* amorphous SiO2 with a methylated surface, used as a model of SiOCH, having 2.8 Si-CH3 and 1.4 OH per square nanometer, NH3 adsorbed on a full inhibitor layer of acetic acid (bound by AcOH + OH* → C2H3O2* + H2O; 0.7 per nm²), cell footprint 1.45 nm²: rev-vdW-DF2//r2SCAN+rVV10 (remark: r2SCAN+rVV10 missed its lab check on layers' densities and losses; one patch of a glass that a learned potential made; the slab may have a lower form) molecular adsorption energy (negative if bound) -0.34 eV
* a-Si3N4 surface bearing 4.3 NH2 groups and 4.3 NH groups per nm², methoxo(methyl)bis(methylcyclopentadienyl)hafnium adsorbed on a full inhibitor layer of acetylacetone (enol) (bound by Hacac + NH2* → C5H7O2* + NH3; 3.4 per nm²), less one molecule per cell,, cell footprint 1.16 nm²: r2SCAN+rVV10 (remark: not checked against measurements; one patch of a glass that a learned potential made; the slab has a lower form) molecular adsorption energy (negative if bound) -0.91 eV